First-principles data

1. Fe4Zn5 (I4/mmm): DFT-r2SCAN permittivity at 633 nm (ε1) -4.7, permittivity at 633 nm (ε2) 16
2. Mg2ZrPt5 (I4/mmm): DFT-r2SCAN permittivity at 633 nm (ε1) 15, permittivity at 633 nm (ε2) 27